First-principles data

LDA run on N4Ru3W in P-3m1 finished: density ρ = 11.73 g/cc, mean distance to the closest neighbouring atom = 2.083 Å, length of lattice vector a = 2.865 Å, c-axis lattice parameter = 10.81 Å, mean Ru-site bond distance (CN = 6) = 2.149 Å
PBEsol run on Al7Nb3Pt2 in Fmmm finished: density ρ = 7.596 g/cc, mean distance to the closest neighbouring atom = 2.742 Å, length of lattice vector a = 5.562 Å, b = 8.108 Å, c-axis lattice parameter = 16.63 Å, mean Pt-site bond distance (CN = 12) = 2.811 Å
r²SCAN run on C4NbSi3 in Cmmm finished: density ρ = 5.074 g/cc, mean distance to the closest neighbouring atom = 2.042 Å, length of lattice vector a = 5.973 Å, b = 8.351 Å, c-axis lattice parameter = 2.955 Å, mean Si-site bond distance (CN = 6) = 2.068 Å
PBEsol run on SrZn2 in Fd-3m finished: density ρ = 5.598 g/cc, mean distance to the closest neighbouring atom = 3.003 Å, length of lattice vector a = 8.032 Å, mean Zn-site bond distance (CN = 6) = 2.840 Å
PBEsol run on B2 ClRb, under biaxial strain of -2.4% in the (110) plane finished: density ρ = 3.525 g/cc, mean distance to the closest neighbouring atom = 3.286 Å, shortest center-to-vertex distance in the Rb coordination polyhedron = 3.286 Å, d_max from Rb to its first coordination shell = 3.381 Å, ε⊥ (normal to the (110) plane) = 1.782 %; vs experiment: unstrained ClRb (cubic, Fm-3m): density = 2.797 g/cm³ (single crystal, 300 K)
PBEsol run on CrW2CN2 in Amm2 finished: density ρ = 13.45 g/cc, mean distance to the closest neighbouring atom = 2.122 Å, length of lattice vector a = 2.770 Å, b = 2.820 Å, c-axis lattice parameter = 14.53 Å, mean Cr-site bond distance (CN = 6) = 2.104 Å
PBEsol run on L12 Fe3Pt in Pm-3m, -1.2% biaxial strain in the (001) plane finished: density ρ = 12.07 g/cc, mean distance to the closest neighbouring atom = 2.576 Å, shortest center-to-vertex distance in the Fe coordination polyhedron = 2.576 Å, d_max from Fe to its first coordination shell = 2.617 Å, ε⊥ (normal to the (001) plane) = 1.935 %
r²SCAN run on HfO8TiZr2 in P2, 75% unlike-species pairs, P2 ordering finished: density ρ = 5.502 g/cc, mean distance to the closest neighbouring atom = 2.009 Å, length of lattice vector a = 5.576 Å, b = 11.17 Å, c-axis lattice parameter = 5.900 Å, cell angle beta (conventional cell) = 118.1 °
PBEsol run on spinel Ga2O4Zn finished: density ρ = 6.130 g/cc, mean distance to the closest neighbouring atom = 1.980 Å, length of lattice vector a = 8.352 Å, mean Ga-site bond distance (CN = 6) = 1.997 Å; vs experiment: density = 6.1544 g/cm³, a = 8.33 Å (spinel, X-ray diffraction)
LDA run on GeBiSbS4 in I-4m2 finished: density ρ = 5.514 g/cc, mean distance to the closest neighbouring atom = 2.663 Å, length of lattice vector a = 5.449 Å, c-axis lattice parameter = 10.78 Å, average first-shell bond length around the S site = 2.716 Å
LDA run on WBC in P-6m2 finished: density ρ = 13.03 g/cc, mean distance to the closest neighbouring atom = 1.911 Å, length of lattice vector a = 2.734 Å, c-axis lattice parameter = 4.070 Å, mean W-site bond distance (CN = 12) = 2.575 Å
PBEsol run on HfMg4N8Si2Sn in P1 finished: density ρ = 4.781 g/cc, mean distance to the closest neighbouring atom = 1.867 Å, length of lattice vector a = 5.202 Å, b = 5.651 Å, c-axis lattice parameter = 6.648 Å, mean Hf-site bond distance (CN = 4) = 2.040 Å